Ir<sub>2</sub>Pt<sub>2</sub>Ni<sub>3</sub>Al<sub>7</sub> (space group P4/mmm, no. 123); HISS; calculated band gap: 0.00 eV
Zr<sub>2</sub>IClBr<sub>4</sub> (space group Cm, no. 8), Cm-ordered, unlike-pair fraction 33%; HSE06+D3; calculated band gap: 1.09 eV
ScRhSnAl4 (space group P4/mmm), +1% biaxial strain in the (100) plane, other dimensions held; HSE; calculated band gap: 0.00 eV
carbonyl sulfide (COS) (space group R3m, no. 160), at 0.5 GPa; GW (G₀W₀@r²SCAN); calculated band gap: 8.65 eV
Cd<sub>2</sub>HfTiO<sub>6</sub> (space group R3, no. 146), uniaxial strain ∥ [0001]: -1.5%; HSE; calculated band gap: 4.72 eV
AsOF (space group P21), +1% biaxial strain in the (010) plane, other dimensions held; HSE12; calculated band gap: 5.49 eV
Pb<sub>2</sub>ZrSnO<sub>6</sub> (space group P4/mmm, no. 123); GW (G₀W₀@HSE06); calculated band gap: 3.38 eV
Zr<sub>3</sub>Co<sub>2</sub>Cu (space group Cmmm, no. 65); DFT-LDA; calculated band gap: 0.00 eV